Ca4AsTe2Cl (space group I4/mmm) by mTASK (remark: doubtful) => conduction-band effective mass 0.39 m_e
LiICl2 (space group P63/mmc, no. 194) by DFT (r2SCAN) => conduction-band effective mass 0.55 m_e